{"compound": "bare TiN(111), ending in Ti", "system": "recoil ejection of N from the surface, outward normal impulse on the nitrogen atom, bound to the surface via 6 titanium neighbors and recessed 1.14 Å from the highest atom, 0.93 nm² simulation cell at 0 K", "method": "r²SCAN molecular dynamics", "remark": "not checked against measurements; r2SCAN probably overstates the slab's magnetism; it probably has to squeeze past another atom; from the kinematics of one elastic head-on hit from behind, so not a sputtering threshold", "lowest helium ion kinetic energy that can impart the threshold recoil [eV]": 13.7, "lowest neon ion kinetic energy that can impart the threshold recoil [eV]": 9.79, "lowest argon ion kinetic energy that can impart the threshold recoil [eV]": 12.3, "lowest krypton ion kinetic energy that can impart the threshold recoil [eV]": 19.3, "lowest xenon ion kinetic energy that can impart the threshold recoil [eV]": 27.2, "threshold incident electron energy Eth for knock-on ejection [keV]": 57.2}
{"compound": "the gas-phase protolysis TaBr5 + CH3SH → Ta(CH3S)Br4 + HBr", "method": "r²SCAN-D4//ωB97X-D3(BJ)", "remark": "the same calculation in ωB97M-V missed its lab check on activation energies; the saddle lies below the separated products", "enthalpy of the singlet transition state relative to the separated reactants at 298 K [kJ/mol]": 9.3}
{"compound": "[Sc(C6H5O7)(OH)(H2O)3]- (solvent: water)", "system": "distorted capped trigonal prismatic, singlet, ligand bound by 1 alcohol OH and 2 carboxyl O, protonated at coordinated alcohol O; ligand, in any protonation state: citrate", "method": "ωB97M-V/SMD//B3LYP-D4 with no outer waters", "WBI_min(Sc–O_carboxyl)": 0.37, "highest Sc–O(carboxyl) Wiberg bond order": 0.42, "Wiberg bond order of the Sc–OH bond to the ligand's alcohol group": 0.30, "WBO(Sc–OH)": 0.77, "lowest Wiberg index between scandium and an aqua ligand": 0.25, "highest WBI among the Sc–H2O bonds": 0.30}
{"compound": "wurtzite AlN", "space_group": "P63mc", "system": "Mg on Al's site next to Y on Al's site, charge 0, spin 1/2, about Cs symmetry, nucleus: Al with 4 N at 1.87 to 1.90 Å, 4.52 Å from the atom with the most spin, mean of 2 alike", "method": "r²SCAN on HSE06 geometries", "remark": "the sign means little, as η is near 1", "²⁷Al quadrupolar coupling constant [MHz]": -2.09}
{"compound": "ZnO", "system": "Na_Zn-N_O complex, charge +2, spin 1, about C1 symmetry, nucleus: Zn with 3 O at 1.93 Å and 1 N at 2.08 Å, 2.08 Å from the atom with the most spin", "method": "DD-PBE0 on HSE06 geometries", "remark": "the isotropic part lacks core polarization", "a_iso(⁶⁷Zn) [MHz]": 6.90, "⁶⁷Zn dipolar hyperfine coupling T (A∥ = a_iso + 2T) [MHz]": 3.31}
{"compound": "wurtzite GaN", "space_group": "P63mc", "system": "Mg on Ga's site next to P on N's site, charge 0, spin 1/2, about C3v symmetry, nucleus: Ga with 4 N at 1.93 to 1.98 Å, 4.92 Å from the atom with the most spin, mean of 3 alike", "method": "hybrid DFT (HSE06)", "remark": "rough, as it's sensitive to the k-mesh; the isotropic part lacks core polarization", "isotropic hyperfine parameter a(⁶⁹Ga) [MHz]": -5.95, "b(⁶⁹Ga) (axial hf term, A∥ = a + 2b) [MHz]": 2.66}
{"compound": "Mg guest atoms at the symmetric (10-13)[1-210] tilt boundary of hcp Ru", "system": "GB solute coverage = 1.5 atoms nm⁻²", "method": "RPBE", "remark": "the same calculation in r2SCAN missed its lab check", "segregation energy at the most stable site, relative to the most stable site in bulk Ru (negative = bound) [eV]": -0.64}
{"compound": "interphase-boundary diffusion of Zn along the coincidence-matched Cu(111)/Ru(0001) interface", "system": "13:12 surface cells in registry, relative rotation 16.1°, ruthenium strained by -2.7% and -2.7%", "method": "DFT (r2SCAN)", "remark": "this method missed its lab check; an idealized interface", "diffusion activation energy along [-101], including any defect formation [eV]": 1.56, "diffusion activation energy along [1-21], including any defect formation [eV]": 1.56, "activation energy in the easiest direction minus the bulk value [eV]": -0.35, "lowest grain-boundary diffusion activation energy relative to bulk, including the segregation energy [eV]": -0.48}
{"compound": "alpha-cristobalite SiO2 (101) surface carrying 4.9 × 10¹⁴ single silanols/cm²", "system": "band of the O-H stretch of weakly hydrogen-bonded OH bonded to Si (the lower in wavenumber of 2 such; one mode per cell) at the reacting site before the step O-H* + Hf(NEt2)4 → O-Hf(NEt2)3* + HNEt2, 1.6 nm² supercell", "method": "r²SCAN+rVV10", "mean bond distance of the stretching bonds [Å]": 0.968, "Cartesian interatomic force constant along the bond [eV/Å²]": 47.1, "H···O hydrogen-bond length [Å]": 2.30}
{"compound": "the reaction W((CH3)3CN)2(N(CH3)2)2(g) → W(s) + 2 CH3C(CH2)CH3(g) + 4 HCN(g) + 5 H2(g)", "method": "ωB97M-V with measured sublimation enthalpies", "remark": "this method missed its lab check", "ΔH_298K for the reaction [eV]": 6.94}
{"compound": "CuInP2S6-type monolayer of CuBiP2S6 in its polar form", "system": "the polar form is taken with its dipole pointing up, doped by two symmetric gates, carriers at 300 K, atoms held fixed, steps are vacuum above minus below, each extrapolated to the plane midway between the outermost atoms", "method": "r²SCAN+rVV10", "remark": "not checked against measurements", "electrostatic potential step at p = 10×10¹³ cm⁻² [mV]": 347.2, "electrostatic potential step at p = 3×10¹³ cm⁻² [mV]": 308.4, "electrostatic potential step at p = 1×10¹³ cm⁻² [mV]": 291.4, "electrostatic potential step Δφ in the undoped limit [mV]": 281.0, "potential step at an n-type carrier density of 1×10¹³ cm⁻² [mV]": 285.3, "potential step at an n-type carrier density of 3×10¹³ cm⁻² [mV]": 293.4}
{"compound": "gaseous TiF4(thf)", "system": "name: tetrafluoro(tetrahydrofuran)titanium", "method": "G0W0@ωB97X-D3(BJ)//ωB97X-D3(BJ)", "remark": "not checked against measurements", "IE of occupied level 13, numbered from the top with degenerate levels merged [eV]": 16.6, "IE of occupied level 14, numbered from the top with degenerate levels merged [eV]": 17.9, "IE of occupied level 15, numbered from the top with degenerate levels merged [eV]": 18.2, "IE of occupied level 16, numbered from the top with degenerate levels merged [eV]": 20.6, "IE of occupied level 17, numbered from the top with degenerate levels merged [eV]": 21.0, "IE of occupied level 18, numbered from the top with degenerate levels merged [eV]": 24.8}
{"compound": "V at the coincidence interface of Cu(111) with Ta-terminated WC-type TaN(0001)", "system": "one solute atom per 0.66 nm², matched at 4:3 surface cells, rotated by 30°, TaN strained by -0.6% and -0.6%", "method": "DFT-PBEsol", "remark": "the same calculation in r2SCAN missed its lab check; an idealized interface, with no sites tried inside the TaN; the conductor would break within itself first", "Rice-Wang change in cleavage work per impurity atom (negative when embrittling), impurity left on the Cu side of the cleaved interface [eV]": 0.55}
{"compound": "ferroelectric LiTaO3", "space_group": "R3c", "system": "Pd on Li's site", "method": "DD-RSH-CAM", "remark": "a further charge may be stable", "maximum stable charge state [e]": 3, "minimum stable charge q_min [e]": -1}
{"compound": "amorphous phase of In-Ga-Zn-O with 4:1:1 cation stoichiometry", "system": "In atom (bonded to 5 O; 3.90 Å from the defect) at an O vacancy holding two H (charge +2; as one H on metal and a hydroxyl; the missing O was bonded to 3 In and 1 Zn; nearest metals In at 2.1 Å, In at 2.3 Å, Zn at 2.3 Å, In at 2.6 Å and Ga at 3.3 Å)", "method": "DFT (r2SCAN)", "remark": "such values missed their lab check, which had only other elements; a learned potential made the glass", "C_Q (e²qQ/h) of ¹¹⁵In [MHz]": -180, "ηQ": 0.84}
{"compound": "HfSiO4", "space_group": "I41/amd, no. 141", "system": "Ni_Hf defect, charge -1, spin 3/2, about Cs symmetry, nucleus: Si with 4 O at 1.62 Å, 2.82 Å from the atom with the most spin", "method": "PBEsol on HSE06 geometries", "remark": "the isotropic part lacks core polarization", "²⁹Si Fermi contact term [MHz]": 4.71, "²⁹Si dipolar hyperfine coupling T (A∥ = a_iso + 2T) [MHz]": 0.57}